Computed values

Crystal  Symmetry  Method  Colour CIELAB (L*)  Colour CIELAB (a*)  Colour CIELAB (b*)  Colour CIELAB (C*)
BaPt2In9  P6/mmm, #191  r2SCAN  87  1  2  2
Ho5Au2Bi  I4/mcm, #140  r2SCAN  73  3  8  8
CoPd2Ag  P4/mmm, #123  r2SCAN  86  0.00  5  5
Heusler ScCu2In  -  r2SCAN  73  5  13  14
Ba2Y2Bi2S  I4/mmm, #139  r2SCAN+rVV10  66  1  0.00  1
YCo3Cu2  P6/mmm, #191  r2SCAN  81  0.00  2  2
MgIn15Sn4  P4/mmm, #123  r2SCAN  95  0.00  0.00  0.00
Fe3Rh4Ga  P4/mmm, #123  r2SCAN  79  1  -2  2
Pt2GaBi  P2_1/m, #11  r2SCAN  82  1  4  4
Zr5In2Ge2  Cmce, #64  r2SCAN  75  0.00  2  2
TaV2Ru3  P4/mmm  r2SCAN  83  1  -1  1
Ti8IrPd3  P4/mmm  r2SCAN  82  -2  4  4
Hf3TiN  C2/m, #12  r2SCAN  77  -1  1  1
Sc2PtAg  P4/mmm, #123  r2SCAN  71  9  26  28
SrMg2Au2Zn2  R-3m, #166  r2SCAN  85  5  13  14
Mo3PtN  Pm-3m, #221  r2SCAN  80  -1  -8  9
ZrCoSi2  Immm, #71  r2SCAN  75  -1  1  2
W3Ni3C  Fd-3m, #227  r2SCAN  82  0.00  5  5
Ag7Zn5  C2/m  r2SCAN  89  3  3  4
MgZrZn2  P4/mmm  r2SCAN  75  0.00  9  9
Zr2Ir2Zn  Immm, #71  r2SCAN  72  6  -3  7
YSc2Al6  P6/mmm, #191  r2SCAN  76  4  -3  5
CaMgPt  Pnma  r2SCAN  84  -5  12  13
Zr4AlGe  I422  r2SCAN  76  1  -1  1
ZrAuAl  P63mc  r2SCAN  78  0.00  -1  1
MgZnGa  P-6m2, #187  r2SCAN  92  -5  10  11
Sr2RuRh3Si4  P-4m2, #115  r2SCAN  72  2  2  3
1T-LiTiS2  -  r2SCAN  56  -6  -8  10
Nb12P7  P-6, #174  r2SCAN  80  2  1  2
Y2Pt4AuGa3  P-4m2, #115  r2SCAN  77  3  11  12
MgTa2Pd9  P4/mmm, #123  r2SCAN  83  -4  2  4
TiNbAl  Pnma  r2SCAN  80  0.00  1  1